Calculated properties

crystal & space group & system & theory & remark & result \\
\hline
SiO2 & P41212 & α-cristobalite structure, in shear on (001) along [010], other stresses relaxed & r2SCAN & - & lowest Γ-point optical mode frequency at a shear strain of 6.1% (imaginary frequencies given as negative) 1.23 THz \\
ZrO2 & P21/c & baddeleyite structure, axes a < b < c, β = 99°, in shear on (110) along [001], other stresses relaxed & r2SCAN & - & lowest Γ-point optical mode frequency at a shear strain of 12.2% (imaginary frequencies given as negative) 3.55 THz \\
tetragonal niobium trialuminide (NbAl3) & I4/mmm & D022 structure, under a constant hydrostatic pressure of 8 GPa, in tension along [100], other stresses relaxed, stress and strain counted from the hydrostatic state & r2SCAN & - & min. phonon freq. (10% tensile strain, small-supercell q-points, excl. Γ acoustic modes, imaginary if < 0) 3.45 THz; min. phonon freq. (12.5% tensile strain, small-supercell q-points, excl. Γ acoustic modes, imaginary if < 0) 2.83 THz \\
cubic barium stannate (BaSnO3) & Pm-3m & cubic perovskite structure, in tension along [111], other stresses relaxed & r2SCAN & - & min. phonon freq. (7.5% tensile strain, small-supercell q-points, excl. Γ acoustic modes, imaginary if < 0) 1.96 THz; min. phonon freq. (10% tensile strain, small-supercell q-points, excl. Γ acoustic modes, imaginary if < 0) 0.98 THz \\
ZnS & F-43m & in tension along [111], other stresses relaxed & r2SCAN & - & min. phonon freq. (12.5% tensile strain, small-supercell q-points, excl. Γ acoustic modes, imaginary if < 0) 1.96 THz \\
cubic scandium trialuminide (Al3Sc) & Pm-3m & L12 structure, in uniaxial strain normal to (110), lateral lattice held & r2SCAN & - & min. phonon freq. (18% tensile strain, small-supercell q-points, excl. Γ acoustic modes, imaginary if < 0) 1.21 THz; min. phonon freq. (21% tensile strain, small-supercell q-points, excl. Γ acoustic modes, imaginary if < 0) 0.70 THz \\
VSi2 & P6222 & C40 structure, in shear on (11-21) along [-12-1-3], other stresses relaxed & r2SCAN & - & lowest Γ-point optical mode frequency at a shear strain of 21% (imaginary frequencies given as negative) 3.56 THz \\
cubic vanadium (V) & Im-3m & in tension along [100], other stresses relaxed & r2SCAN & past the first instability in r2SCAN & min. phonon freq. (7.5% tensile strain, small-supercell q-points, excl. Γ acoustic modes, imaginary if < 0) 2.54 THz; min. phonon freq. (10% tensile strain, small-supercell q-points, excl. Γ acoustic modes, imaginary if < 0) 2.38 THz; min. phonon freq. (15% tensile strain, small-supercell q-points, excl. Γ acoustic modes, imaginary if < 0) 1.44 THz \\